Simulation summary

formula & symmetry & case & method & remark & result \\
\hline
Ni2Si & Pnma & Cl migration by the interstitial mechanism & r2SCAN+rVV10 on rescaled r2SCAN geometries & not checked against measurements; the small cell strains the interstitial, raising its energy; the small cell strains the saddle, raising its energy; an unconverged hop may be higher & classical energy barrier to three-dimensional migration (no ZPE) 0.84 eV; 3D diffusion barrier with r2SCAN zero-point correction 0.84 eV \\
Mo$_{3}$Si & Pm-3n & interstitial chlorine ($\mathrm{Cl_{i}}$) diffusion & r2SCAN+rVV10 on rescaled r2SCAN geometries & not checked against measurements; one hop wasn't confirmed by a DFT saddle, so a barrier may be higher & classical energy barrier to three-dimensional migration (no ZPE) 0.29 eV; 3D diffusion barrier with r2SCAN zero-point correction 0.28 eV \\
AlOs & Pm-3m & interstitial phosphorus ($\mathrm{P_{i}}$) diffusion & r2SCAN+rVV10 on rescaled r2SCAN geometries & not checked against measurements & classical energy barrier to three-dimensional migration (no ZPE) 0.54 eV; 3D diffusion barrier with r2SCAN zero-point correction 0.51 eV \\
TiC & Fm-3m & interstitial phosphorus ($\mathrm{P_{i}}$) diffusion, at rest P takes a site of C and pushes that atom out & r²SCAN & not checked against measurements; the lowest interstitial has a host atom off its site, which may take a high barrier to reach; in the undisturbed crystal it would dissolve less, bind to vacancies more strongly and perhaps move faster; a lower path may have been missed; reaching this path from the most stable site may cost more & classical energy barrier to three-dimensional migration (no ZPE) 3.41 eV; E$_{m}$ (3D diffusion, with ZPE) 3.40 eV \\
AlV$_{2}$C & P6$_{3}$/mmc & interstitial chlorine ($\mathrm{Cl_{i}}$) diffusion & PBEsol on rescaled r2SCAN geometries & not checked against measurements & classical energy barrier to three-dimensional migration (no ZPE) 4.60 eV; 3D diffusion barrier with r2SCAN zero-point correction 4.60 eV \\
TaC & Fm-3m & interstitial argon ($\mathrm{Ar_{i}}$) diffusion, at rest Ar takes a site of C and pushes that atom out & r2SCAN+rVV10 on rescaled r2SCAN geometries & not checked against measurements; the small cell strains the interstitial, raising its energy; the small cell strains the saddle, raising its energy; a lower path may have been missed & classical energy barrier to three-dimensional migration (no ZPE) 3.49 eV; 3D diffusion barrier with r2SCAN zero-point correction 3.50 eV \\
Ni3Al & Pm-3m & S migration by the interstitial mechanism & RPBE on rescaled r2SCAN geometries & not checked against measurements; run without spin, though r2SCAN would give the crystal moments & classical energy barrier to three-dimensional migration (no ZPE) 1.61 eV; 3D diffusion barrier with r2SCAN zero-point correction 1.57 eV \\
AlTa$_{2}$C & P6$_{3}$/mmc & interstitial fluorine ($\mathrm{F_{i}}$) diffusion & r²SCAN & not checked against measurements & classical energy barrier to three-dimensional migration (no ZPE) 8.10 eV; E$_{m}$ (3D diffusion, with ZPE) 8.13 eV \\
MoN & Pnma & interstitial chlorine ($\mathrm{Cl_{i}}$) diffusion, at rest Cl takes a site of N and pushes that atom out & r2SCAN+rVV10 on rescaled r2SCAN geometries & not checked against measurements; the small cell strains the interstitial, raising its energy; the small cell strains the saddle, raising its energy; an unconverged hop may be higher; a lower path may have been missed & classical energy barrier to three-dimensional migration (no ZPE) 5.16 eV; 3D diffusion barrier with r2SCAN zero-point correction 5.14 eV \\
Ta$_{5}$N$_{6}$ & P6$_{3}$/mcm & interstitial hydrogen ($\mathrm{H_{i}}$) diffusion & PBEsol on rescaled r2SCAN geometries & not checked against measurements; the real crystal is probably full of vacancies, unlike this ideal one & classical energy barrier to three-dimensional migration (no ZPE) 2.61 eV; 3D diffusion barrier with r2SCAN zero-point correction 2.56 eV \\
Zr & P63/mmc & F migration by the interstitial mechanism & RPBE on rescaled r2SCAN geometries & not checked against measurements & classical energy barrier to three-dimensional migration (no ZPE) 1.06 eV; 3D diffusion barrier with r2SCAN zero-point correction 1.06 eV \\
TiSi & Pnma & interstitial helium ($\mathrm{He_{i}}$) diffusion & r2SCAN+rVV10 on rescaled r2SCAN geometries & not checked against measurements & classical energy barrier to three-dimensional migration (no ZPE) 1.04 eV; 3D diffusion barrier with r2SCAN zero-point correction 1.07 eV \\
W & Pm-3n & interstitial iodine ($\mathrm{I_{i}}$) diffusion & r²SCAN & not checked against measurements; the small cell strains the interstitial, raising its energy; the small cell strains the saddle, raising its energy & classical energy barrier to three-dimensional migration (no ZPE) 0.76 eV; E$_{m}$ (3D diffusion, with ZPE) 0.75 eV \\
Pd$_{2}$Si & P-62m & interstitial chlorine ($\mathrm{Cl_{i}}$) diffusion, on the way Cl takes a site of Pd and pushes that atom out & RPBE on rescaled r2SCAN geometries & not checked against measurements; the whole cell distorts at a saddle, so it may depend much on the cell's size; the small cell strains the saddle, raising its energy; one hop wasn't confirmed by a DFT saddle, so a barrier may be higher; a lower path may have been missed & classical energy barrier to three-dimensional migration (no ZPE) 1.99 eV; 3D diffusion barrier with r2SCAN zero-point correction 1.98 eV \\
TiB2 & P6/mmm & Cl migration by the interstitial mechanism & r²SCAN & not checked against measurements; the barrier for three-dimensional diffusion is at rougher settings; one hop wasn't confirmed by a DFT saddle, so a barrier may be higher & classical energy barrier to three-dimensional migration (no ZPE) 2.14 eV; E$_{m}$ (3D diffusion, with ZPE) 2.13 eV \\
ZrSi$_{2}$ & Cmcm & interstitial carbon ($\mathrm{C_{i}}$) diffusion & r2SCAN+rVV10 on rescaled r2SCAN geometries & not checked against measurements; the barrier for three-dimensional diffusion is at rougher settings; one hop wasn't confirmed by a DFT saddle, so a barrier may be higher & classical energy barrier to three-dimensional migration (no ZPE) 1.60 eV; 3D diffusion barrier with r2SCAN zero-point correction 1.54 eV \\
WN & Pm-3m & interstitial sulfur ($\mathrm{S_{i}}$) diffusion, at rest S takes a site of N and pushes that atom out & RPBE on rescaled r2SCAN geometries & not checked against measurements; the lowest interstitial has a host atom off its site, which may take a high barrier to reach; in the undisturbed crystal it would dissolve less, bind to vacancies more strongly and perhaps move faster; a lower path may have been missed & classical energy barrier to three-dimensional migration (no ZPE) 4.16 eV; 3D diffusion barrier with r2SCAN zero-point correction 4.14 eV \\